Calculated properties

* amorphous InGaZnO4 (cooled at 3 K/ps), O atom (bonded to 1 In and 2 Ga; 3.35 Å from the defect) at an O vacancy (charge 0; the missing O was bonded to 3 In and 1 Zn; nearest metals Zn at 1.7 Å, In at 1.8 Å, In at 2.6 Å, In at 3.1 Å and In at 3.3 Å): DFT-r2SCAN (remark: such values missed their lab check; a learned potential made the glass) quadrupole coupling C_Q of ¹⁷O 3.99 MHz, field-gradient asymmetry η 0.80
* a-InGaZnO (In:Ga:Zn = 4:1:1), O atom (bonded to 4 In; 3.00 Å from the defect) at interstitial H (charge -1; as a hydroxyl; nearest metals In at 2.5 Å, Zn at 2.6 Å, In at 2.7 Å, In at 2.7 Å and In at 3.0 Å): DFT-r2SCAN (remark: such values missed their lab check; a learned potential made the glass; it may ionize in a larger cell; metals trap two of the electrons, and in HSE06 such forms are almost never as stable as charge +1) quadrupole coupling C_Q of ¹⁷O 3.01 MHz, field-gradient asymmetry η 0.20
* amorphous In-Ga-O with In:Ga = 1:2, O atom (bonded to 2 In and 2 Ga; 2.68 Å from the defect) at interstitial H (charge -1; as H on metal; nearest metals Ga at 1.8 Å, In at 1.9 Å, In at 2.7 Å, Ga at 2.9 Å and Ga at 3.4 Å): LAK on r2SCAN geometries (remark: such values missed their lab check; a learned potential made the glass; usually not the lowest form at this charge) quadrupole coupling C_Q of ¹⁷O -2.05 MHz
* a-InGaZnO (In:Ga:Zn = 5:1:6), O atom (bonded to 2 In and 2 Zn; 3.46 Å from the defect) at interstitial H (charge +1; as a hydroxyl; nearest metals Zn at 2.6 Å, Ga at 2.7 Å, Zn at 2.8 Å, Zn at 2.8 Å and In at 2.9 Å): HSE06 on r2SCAN geometries (remark: such values missed their lab check; a learned potential made the glass; the sign means little, as η is near 1) quadrupole coupling C_Q of ¹⁷O -1.61 MHz
* In2O3 (amorphous), O atom (bonded to 3 In; 2.96 Å from the defect) at an O vacancy holding one H (charge +1; as H on metal; the missing O was bonded to 4 In; nearest metals In at 2.2 Å, In at 2.2 Å, In at 2.4 Å, In at 2.6 Å and In at 3.6 Å): HSE06 on r2SCAN geometries (remark: such values missed their lab check; a learned potential made the glass; includes a lasting rearrangement of the glass) quadrupole coupling C_Q of ¹⁷O 3.20 MHz
* amorphous In-Ga-O with In:Ga = 2:1, O atom (bonded to 3 In and 1 Ga at 1.88 to 2.35 Å) (the higher in coupling of 2 such), defect-free quenched configuration #2: LAK on r2SCAN geometries (remark: such values missed their lab check; a learned potential made the glass) quadrupole coupling C_Q of ¹⁷O 3.22 MHz
* a-InGaZnO (In:Ga:Zn = 1:4:1), O atom (bonded to 3 Ga; 2.95 Å from the defect) at an O vacancy holding one H (charge -1; as H on metal; the missing O was bonded to 3 Ga; nearest metals Ga at 1.8 Å, Ga at 2.0 Å, Ga at 2.3 Å, In at 2.8 Å and Ga at 2.9 Å): DFT-r2SCAN (remark: such values missed their lab check; a learned potential made the glass; metals trap two of the electrons, and in HSE06 such forms are almost never as stable as charge +1; includes a lasting rearrangement of the glass) quadrupole coupling C_Q of ¹⁷O 5.72 MHz, field-gradient asymmetry η 0.40
* amorphous In-Zn-O with In:Zn = 2:1, O atom (bonded to 3 In and 1 Zn at 1.97 to 2.27 Å), defect-free quenched configuration #2: HSE06 on r2SCAN geometries (remark: such values missed their lab check; a learned potential made the glass; the sign means little, as η is near 1) quadrupole coupling C_Q of ¹⁷O -2.30 MHz
* amorphous In-Zn-O with In:Zn = 1:3, O atom (bonded to 1 In and 3 Zn at 1.93 to 2.16 Å), defect-free quenched configuration #2: r2SCAN with semicore states (remark: such values missed their lab check; a learned potential made the glass) quadrupole coupling C_Q of ¹⁷O -1.79 MHz
* a-InGaZnO (In:Ga:Zn = 1:1:2), O atom (bonded to 1 In, 1 Ga and 2 Zn; 3.35 Å from the defect) at an O vacancy holding one H (charge +1; as H on metal; the missing O was bonded to 2 In and 2 Zn; nearest metals In at 1.9 Å, Zn at 2.5 Å, In at 2.6 Å, Zn at 3.0 Å and Zn at 3.4 Å): LAK on r2SCAN geometries (remark: such values missed their lab check; a learned potential made the glass) quadrupole coupling C_Q of ¹⁷O 4.04 MHz
* amorphous In-Ga-Zn oxide (In:Ga:Zn = 1:1:4), O atom (bonded to 3 Zn at 1.87 to 1.96 Å), defect-free, quenched sample 2: LAK on r2SCAN geometries (remark: such values missed their lab check; a learned potential made the glass) quadrupole coupling C_Q of ¹⁷O 3.10 MHz
* a-InGaZnO (In:Ga:Zn = 10:1:1), O atom (bonded to 3 In and 1 Zn at 1.92 to 2.28 Å), defect-free quenched configuration #1: DFT-r2SCAN (remark: such values missed their lab check; a learned potential made the glass) quadrupole coupling C_Q of ¹⁷O -2.64 MHz, field-gradient asymmetry η 0.89
* a-InGaZnO (In:Ga:Zn = 2:1:1), O atom (bonded to 2 In, 1 Ga and 1 Zn; 3.67 Å from the defect) at interstitial H (charge +1; as a hydroxyl; nearest metals In at 2.4 Å, In at 2.5 Å, Ga at 2.6 Å, In at 2.8 Å and In at 3.0 Å): HSE06 on r2SCAN geometries (remark: such values missed their lab check; a learned potential made the glass) quadrupole coupling C_Q of ¹⁷O -2.22 MHz
* amorphous In-Ga-Zn oxide (In:Ga:Zn = 2:2:1), O atom (bonded to 1 In and 2 Ga at 1.83 to 2.32 Å), defect-free, quenched sample 1: LAK on r2SCAN geometries (remark: such values missed their lab check; a learned potential made the glass) quadrupole coupling C_Q of ¹⁷O 4.74 MHz
* a-InGaZnO (In:Ga:Zn = 4:2:3), O atom (bonded to 2 In and 1 Ga; 2.84 Å from the defect) at interstitial H (charge -1; as H on metal; nearest metals In at 1.9 Å, In at 2.1 Å, In at 3.0 Å, Zn at 3.3 Å and Ga at 3.6 Å): DFT-r2SCAN (remark: such values missed their lab check; a learned potential made the glass; usually not the lowest form at this charge) quadrupole coupling C_Q of ¹⁷O 6.07 MHz, field-gradient asymmetry η 0.49
* Ga2O3 (amorphous), O atom (bonded to 3 Ga; 2.46 Å from the defect) at interstitial H (charge +1; as a hydroxyl; nearest metals Ga at 2.3 Å, Ga at 2.4 Å, Ga at 2.4 Å, Ga at 2.8 Å and Ga at 3.0 Å): DFT-r2SCAN (remark: such values missed their lab check; a learned potential made the glass) quadrupole coupling C_Q of ¹⁷O 5.68 MHz, field-gradient asymmetry η 0.41
* a-InGaZnO (In:Ga:Zn = 3:1:2), O atom (bonded to 2 In and 2 Zn; 3.89 Å from the defect) at interstitial H (charge -1; as H on metal; nearest metals Ga at 1.8 Å, In at 1.8 Å, Zn at 2.9 Å, In at 3.0 Å and In at 3.3 Å): DFT-r2SCAN (remark: such values missed their lab check; a learned potential made the glass; usually not the lowest form at this charge) quadrupole coupling C_Q of ¹⁷O 2.15 MHz, field-gradient asymmetry η 0.39
* a-InGaZnO (In:Ga:Zn = 2:3:1), O atom (bonded to 1 In and 2 Ga at 1.84 to 2.16 Å), defect-free quenched configuration #1: HSE06 on r2SCAN geometries (remark: such values missed their lab check; a learned potential made the glass) quadrupole coupling C_Q of ¹⁷O 5.00 MHz
* a-InGaZnO (In:Ga:Zn = 1:3:6), O atom (bonded to 1 Ga and 2 Zn; 3.43 Å from the defect) at interstitial H (charge -1; as a hydroxyl; nearest metals Zn at 2.5 Å, Zn at 2.5 Å, Zn at 2.6 Å, Zn at 2.8 Å and Zn at 3.0 Å): LAK on r2SCAN geometries (remark: such values missed their lab check; a learned potential made the glass; it may ionize in a larger cell; metals trap two of the electrons, and in HSE06 such forms are almost never as stable as charge +1) quadrupole coupling C_Q of ¹⁷O 5.21 MHz
* a-InGaZnO (In:Ga:Zn = 1:2:1), O atom (bonded to 2 In and 2 Ga; 3.16 Å from the defect) at an O vacancy (charge +2; the missing O was bonded to 3 Ga; nearest metals Ga at 2.5 Å, Ga at 2.6 Å, Ga at 2.8 Å, Zn at 3.5 Å and Ga at 3.6 Å): DFT-r2SCAN (remark: such values missed their lab check; a learned potential made the glass; includes a lasting rearrangement of the glass) quadrupole coupling C_Q of ¹⁷O -2.64 MHz, field-gradient asymmetry η 0.40
* a-InGaZnO (In:Ga:Zn = 5:1:3), O atom (bonded to 2 In and 1 Zn at 1.97 to 2.13 Å), defect-free quenched configuration #3: LAK on r2SCAN geometries (remark: such values missed their lab check; a learned potential made the glass) quadrupole coupling C_Q of ¹⁷O 2.64 MHz